DFT results

DFT (r2SCAN) predicts that cubic TiCu2Au (F-43m) has a shortest Cu–Cu distance of 2.64 angstrom, a d_NN(Ti–Au) of 2.64 angstrom and a d_NN(Ti–Cu) of 2.64 angstrom. DFT (r2SCAN) gives tetragonal Hf2Pt2InSb (I-42d) a d_NN(Hf–Pt) of 2.73 angstrom, a d_NN(Pt–Sb) of 2.73 angstrom and a d_NN(Pt–In) of 2.77 angstrom. r²SCAN+rVV10 predicts that orthorhombic LiBaLaTe3 (Cmcm) has a d_NN(Li–Te) of 2.76 angstrom, a d_NN(La–Te) of 3.19 angstrom and a d_NN(Ba–Te) of 3.48 angstrom. r²SCAN+U predicts that tetragonal YbFeO4 (I4_1/amd) has a d_NN(Fe–O) of 1.71 angstrom and a d_NN(Yb–O) of 2.28 angstrom. DFT (r2SCAN) predicts that monoclinic V2Mn4Ga3C3 (C2/c) has a d_NN(V–C) of 1.97 angstrom, a d_NN(Mn–C) of 2.03 angstrom and a d_NN(Mn–Ga) of 2.63 angstrom. DFT (r2SCAN) gives cubic Ra6ThO8 (Fm-3m) a d_NN(Th–O) of 2.35 angstrom and a d_NN(Ra–O) of 2.82 angstrom. DFT (r2SCAN) predicts that tetragonal TiCrGe (I4/mmm) has a shortest Cr–Cr distance of 2.57 angstrom and a d_NN(Ti–Ge) of 2.60 angstrom. DFT (r2SCAN) gives orthorhombic Ca3AgIn (Cmcm) a d_NN(Ca–In) of 3.21 angstrom and a d_NN(Ca–Ag) of 3.23 angstrom. r²SCAN+rVV10 predicts that triclinic AuTeI3 (P1) has a d_NN(Au–I) of 2.57 angstrom, a d_NN(Te–I) of 2.80 angstrom and a shortest Te–Te distance of 2.92 angstrom. DFT (r2SCAN) gives monoclinic cadmium metasilicate a d_NN(Si–O) of 1.60 angstrom and a d_NN(Cd–O) of 2.18 angstrom. r²SCAN+U gives monoclinic Cs2NpO2F4 (C2/m) a d_NN(Np–O) of 1.79 angstrom, a d_NN(Np–F) of 2.19 angstrom and a d_NN(Cs–F) of 3.07 angstrom. r²SCAN+rVV10 gives monoclinic Ru(NH3)4(HSO3)2 (P2_1/c) a d_NN(O–H) of 1.00 angstrom, a d_NN(N–H) of 1.02 angstrom, a d_NN(O–S) of 1.48 angstrom and a d_NN(Ru–N) of 2.14 angstrom. DFT (r2SCAN) predicts that tetragonal BPSe4 (I-4) has a d_NN(B–Se) of 2.06 angstrom and a d_NN(P–Se) of 2.24 angstrom. DFT (r2SCAN) gives monoclinic AgAl2O(BO3)2 (C2) a d_NN(B–O) of 1.35 angstrom, a d_NN(Al–O) of 1.68 angstrom and a d_NN(Ag–O) of 2.18 angstrom. DFT (r2SCAN) gives La2Pt6Si (C2/m) a d_NN(Pt–Si) of 2.44 angstrom and a d_NN(La–Pt) of 2.97 angstrom. DFT (r2SCAN) gives tetragonal Ca2Pt3ZnGa4 (P-4m2) a d_NN(Pt–Ga) of 2.49 angstrom, a d_NN(Zn–Ga) of 2.54 angstrom and a d_NN(Ca–Pt) of 3.20 angstrom. DFT (r2SCAN) predicts that V5Mn4Rh (P4/mmm) has a d_NN(V–Mn) of 2.57 angstrom and a d_NN(V–Rh) of 2.64 angstrom. DFT (r2SCAN) gives monoclinic CoRuSb6 (C2/m) a d_NN(Co–Sb) of 2.53 angstrom and a d_NN(Ru–Sb) of 2.60 angstrom. DFT (r2SCAN) predicts that rhombohedral Pd3AuBi2Sb6 (R-3) has a d_NN(Pd–Sb) of 2.71 angstrom, a d_NN(Pd–Bi) of 2.76 angstrom and a d_NN(Au–Sb) of 2.82 angstrom. DFT (r2SCAN) predicts that monoclinic Yb2LuBiO6 (P2_1/c) has a d_NN(Lu–O) of 2.15 angstrom, a d_NN(Yb–O) of 2.17 angstrom and a d_NN(Bi–O) of 2.27 angstrom. DFT (r2SCAN) predicts that tetragonal TaFe2Pd9 (P4/mmm) has a d_NN(Fe–Pd) of 2.69 angstrom, a shortest Pd–Pd distance of 2.74 angstrom and a d_NN(Ta–Pd) of 2.74 angstrom. DFT (r2SCAN) predicts that monoclinic Sr2Au2Ge (C2/m) has a d_NN(Au–Ge) of 2.53 angstrom and a d_NN(Sr–Au) of 3.23 angstrom. r²SCAN+rVV10 gives AcI3 (P63/m) a d_NN(Ac–I) of 3.42 angstrom. DFT (r2SCAN) gives monoclinic YPd2Au8 (C2/m) a d_NN(Pd–Au) of 2.84 angstrom, a shortest Au–Au distance of 2.86 angstrom and a d_NN(Y–Au) of 2.97 angstrom. DFT (r2SCAN) predicts that tetragonal La2AuAl7 (P-4m2) has a shortest Al–Al distance of 2.56 angstrom, a d_NN(Au–Al) of 2.61 angstrom and a d_NN(La–Al) of 3.32 angstrom. DFT (r2SCAN) predicts that tetragonal Cu3Ag4 (I4mm) has a shortest Cu–Cu distance of 2.46 angstrom, a d_NN(Cu–Ag) of 2.69 angstrom and a shortest Ag–Ag distance of 2.84 angstrom. DFT (r2SCAN) predicts that rhombohedral Ta2Cr3Si (R-3m) has a shortest Cr–Cr distance of 2.41 angstrom, a d_NN(Cr–Si) of 2.46 angstrom and a d_NN(Ta–Si) of 2.83 angstrom. DFT (r2SCAN) predicts that tetragonal Ba5Ge3 (P4/ncc) has a shortest Ge–Ge distance of 2.61 angstrom and a d_NN(Ba–Ge) of 3.38 angstrom. r²SCAN+rVV10 predicts that monoclinic NiPtS4 (C2/m) has a d_NN(Ni–S) of 2.26 angstrom and a d_NN(Pt–S) of 2.37 angstrom. r²SCAN+U gives rhombohedral Mn7F16 (R-3) a d_NN(Mn–F) of 1.85 angstrom. r²SCAN+U gives trigonal NiCoAsO6 (P-31c) a d_NN(As–O) of 1.82 angstrom, a d_NN(Co–O) of 1.85 angstrom and a d_NN(Ni–O) of 2.04 angstrom. DFT (r2SCAN) predicts that Mo3Mn3C (Fd-3m) has a d_NN(Mo–C) of 2.12 angstrom and a shortest Mn–Mn distance of 2.45 angstrom.